Simulation summary

Within rev-vdW-DF2, the band of the symmetric Si-Cl stretch of Cl bonded to Si (mixed with the skeletal bend at SiH bonded to two Cl and O; one mode per cell) at the reacting site before the step O-SiHCl2* + H2O → O-SiHCl(OH)* + HCl (earlier: SiHCl3 binds at O-H and loses Cl as HCl) on amorphous SiO$_2$ with 4.1 OH/nm² (cell area 1.5 nm²) (remark: not checked against measurements; one small patch, and a learned potential made the glass; less sure, as it couples to atoms that were held) is found to have an IR intensity per cell from the dynamic dipole normal to the surface of 0.0 km/mol.